First-principles data

We ran ωB97X-D3(BJ) on gaseous ZrI4⁻ (doublet, anion of: zirconium tetraiodide) and found that its Hirshfeld charge on the Zr atom is 0.19 e, its Hirshfeld charge on each I atom is -0.30 e, its Hirshfeld spin population on the Zr atom is 0.80 and its Hirshfeld spin population on each I atom is 0.05. When gaseous Zr(NH2) (name: amidozirconium) is calculated with ωB97X-D3(BJ) (remark: a ground state's spin is unsure), the Hirshfeld charge on the Zr atom is 0.14 e, the Hirshfeld charge on the amido ligand is -0.14 e, the Hirshfeld spin population on the Zr atom is 1.00 and the Hirshfeld spin population on the amido ligand is 0.00. We ran ωB97X-D3(BJ) on gaseous ZrCl3(NH2) (name: amidotrichlorozirconium) and found that its Hirshfeld charge on the Zr atom is 0.67 e, its Hirshfeld charge on each Cl atom is -0.19 e and its Hirshfeld charge on the amido ligand is -0.10 e. When gaseous ZrFCl (name: chlorofluorozirconium) is calculated with ωB97X-D3(BJ), the Hirshfeld charge on the Zr atom is 0.54 e, the Hirshfeld charge on the F atom is -0.29 e, the Hirshfeld charge on the Cl atom is -0.25 e, the Hirshfeld spin population on the Zr atom is 1.94, the Hirshfeld spin population on the F atom is 0.02 and the Hirshfeld spin population on the Cl atom is 0.04. We ran ωB97X-D3(BJ) on gaseous ZrF(NMe2)⁻ (doublet, anion of: (dimethylamido)fluorozirconium) and found that its Hirshfeld charge on the Zr atom is -0.23 e, its Hirshfeld charge on the F atom is -0.36 e, its Hirshfeld charge on the dimethylamido ligand is -0.41 e, its Hirshfeld spin population on the Zr atom is 0.98, its Hirshfeld spin population on the F atom is 0.01 and its Hirshfeld spin population on the dimethylamido ligand is 0.01. We ran ωB97X-D3(BJ) on gaseous ZrCl3(NSi2H6)⁺ (doublet, cation of: trichloro(disilylamido)zirconium) and found that its Hirshfeld charge on the Zr atom is 0.74 e, its Hirshfeld charge on each Cl atom is -0.08 e, its Hirshfeld charge on the disilylamido ligand is 0.51 e, its Hirshfeld spin population on the Zr atom is 0.03, its Hirshfeld spin population on each Cl atom is 0.02 and its Hirshfeld spin population on the disilylamido ligand is 0.93. When gaseous ZrCl2⁺ (doublet, cation of: zirconium dichloride) is calculated with ωB97X-D3(BJ), the Hirshfeld charge on the Zr atom is 1.07 e, the Hirshfeld charge on each Cl atom is -0.04 e, the Hirshfeld spin population on the Zr atom is 0.98 and the Hirshfeld spin population on each Cl atom is 0.01. We ran ωB97X-D3(BJ) on gaseous ZrCl4(PMe3) (name: tetrachloro(trimethylphosphine)zirconium) and found that its Hirshfeld charge on the Zr atom is 0.51 e, its least positive Hirshfeld charge on one Cl atom is -0.22 e, its most positive Hirshfeld charge on one Cl atom is -0.19 e and its Hirshfeld charge on the trimethylphosphine ligand is 0.28 e. We ran ωB97X-D3(BJ) on gaseous ZrCl3(NMe2) (name: trichloro(dimethylamido)zirconium) and found that its Hirshfeld charge on the Zr atom is 0.63 e, its least positive Hirshfeld charge on one Cl atom is -0.21 e, its most positive Hirshfeld charge on one Cl atom is -0.19 e and its Hirshfeld charge on the dimethylamido ligand is -0.01 e. When gaseous Zr(tBu)Cl3⁻ (doublet, anion of: (tert-butyl)trichlorozirconium) is calculated with ωB97X-D3(BJ), the Hirshfeld charge on the Zr atom is 0.39 e, the Hirshfeld charge on the tert-butyl ligand is -0.37 e, the least positive Hirshfeld charge on one Cl atom is -0.36 e, the most positive Hirshfeld charge on one Cl atom is -0.33 e, the Hirshfeld spin population on the Zr atom is 0.82 and the Hirshfeld spin population on the tert-butyl ligand is 0.06. When gaseous ZrCl2(OMe)⁻ (singlet, anion of: dichloro(methoxo)zirconium) is calculated with ωB97X-D3(BJ), the Hirshfeld charge on the Zr atom is 0.02 e, the Hirshfeld charge on each Cl atom is -0.36 e and the Hirshfeld charge on the methoxo ligand is -0.30 e. When gaseous Zr(CH2tBu)Cl3⁻ (doublet, anion of: trichloro(neopentyl)zirconium) is calculated with ωB97X-D3(BJ), the Hirshfeld charge on the Zr atom is 0.38 e, the Hirshfeld charge on the neopentyl ligand is -0.36 e, the Hirshfeld charge on each Cl atom is -0.35 e, the Hirshfeld spin population on the Zr atom is 0.82, the Hirshfeld spin population on the neopentyl ligand is 0.06 and the Hirshfeld spin population on each Cl atom is 0.04. We ran ωB97X-D3(BJ) on gaseous ZrOI2⁻ (doublet, anion of: diiodooxozirconium) and found that its Hirshfeld charge on the Zr atom is 0.26 e, its Hirshfeld charge on the O atom is -0.54 e, its Hirshfeld charge on each I atom is -0.36 e, its Hirshfeld spin population on the Zr atom is 0.94, its Hirshfeld spin population on the O atom is 0.00 and its Hirshfeld spin population on each I atom is 0.03. We ran ωB97X-D3(BJ) on gaseous ZrOI2⁺ (doublet, cation of: diiodooxozirconium) and found that its Hirshfeld charge on the Zr atom is 0.98 e, its Hirshfeld charge on the O atom is -0.35 e, its Hirshfeld charge on each I atom is 0.19 e, its Hirshfeld spin population on the Zr atom is 0.01, its Hirshfeld spin population on the O atom is 0.00 and its Hirshfeld spin population on each I atom is 0.49. When gaseous ZrCl(OMe)2⁺ (singlet, cation of: chlorodimethoxozirconium) is calculated with ωB97X-D3(BJ), the Hirshfeld charge on the Zr atom is 1.17 e, the Hirshfeld charge on the Cl atom is -0.12 e and the Hirshfeld charge on each methoxo ligand is -0.03 e. When gaseous ZrCl(NMe2)⁺ (doublet, cation of: chloro(dimethylamido)zirconium) is calculated with ωB97X-D3(BJ), the Hirshfeld charge on the Zr atom is 0.94 e, the Hirshfeld charge on the Cl atom is -0.09 e, the Hirshfeld charge on the dimethylamido ligand is 0.15 e, the Hirshfeld spin population on the Zr atom is 0.98, the Hirshfeld spin population on the Cl atom is 0.01 and the Hirshfeld spin population on the dimethylamido ligand is 0.00.